Calculations on UVSe₃ [Pnma, #62] with r2SCAN meta-GGA yield a maximum on-site magnetic moment of 2.26 μ_B, a magnetisation μ_0M of 0.52 T and a magnetic energy difference ΔE = E_other − E_FM (lowest-energy other order) of 25 meV per magnetic atom.

With r2SCAN meta-GGA, we obtain for Ag(OH)F [Cc, #9] a maximum on-site magnetic moment of 0.29 μ_B, a magnetisation μ_0M of 0.00 T and a magnetic energy difference ΔE = E_other − E_FM (lowest-energy other order) of -17 meV per magnetic atom.